Q: What does PET-OMat-S (machine-learned potential) give for V3C2(010) surface in No. 63 (9.3 Å film)?
A: The surface energy σ is 3.5 J/m².

Task: estimate the PBEsol result for a (010) slab of molybdenum diarsenide (MoAs2) in No. 12 (9.8 Å film).
Answer: surface energy σ 1.6 J/m²

Q: What does PBEsol give for RhPtNi2(100) surface in No. 119 (3.6 Å film)?
A: The surface energy σ is 2.5 J/m².

Q: What does LDA give for Ir3Rh(111) surface in No. 221 (8.8 Å film) (remark: doubtful: it includes the strain energy of another functional's geometry)?
A: The surface energy σ is 3.1 J/m².

Task: estimate the r²SCAN+D3(BJ)-ATM result for YAgS2(100) surface in No. 5 (6.6 Å film).
Answer: surface energy σ 0.7 J/m²

Task: estimate the r²SCAN+rVV10 result for the (010) surface of TiNi2CuAl2 in Amm2 (8.5 Å film) (remark: doubtful: it includes the strain energy of another functional's geometry).
Answer: surface energy σ 1.8 J/m²

Task: estimate the HSE06 result for Ta2AuAl(110) surface in No. 99 (8.0 Å film) (remark: doubtful: it includes the strain energy of another functional's geometry).
Answer: surface energy σ 2.1 J/m²

Task: estimate the HSE03 result for the (010) surface of LaAuS2 in C2/m (6.9 Å film) (remark: doubtful: it includes the strain energy of another functional's geometry).
Answer: surface energy σ 0.5 J/m²

Task: estimate the r²SCAN+D3(BJ) result for Sr2OPo(001) surface in No. 129 (9.5 Å film) (remark: doubtful: it includes the strain energy of another functional's geometry).
Answer: surface energy σ 0.4 J/m²

Task: estimate the r2SCAN result for Ni6Cu5Al(001) surface in No. 71 (10.7 Å film).
Answer: surface energy σ 2.2 J/m²

Q: What does optB86b-vdW give for LaNiSiN(100) surface in No. 129 (5.7 Å film) (remark: doubtful: it includes the strain energy of another functional's geometry)?
A: The surface energy σ is 1.8 J/m².

Q: What does PBEsol give for MnAlSi(001) surface in No. 129 (17.1 Å film)?
A: The surface energy σ is 1.8 J/m².